First-principles data

HSE06 run on C5Si3Ti2 in No. 119, Hf-for-Ti substitution, 1 in every 10 substituted (remark: doubtful: the cell isn't fully relaxed) finished: calculated largest energy gap near the Fermi level = 1.015 eV, calculated HOMO-LUMO gap = 1.015 eV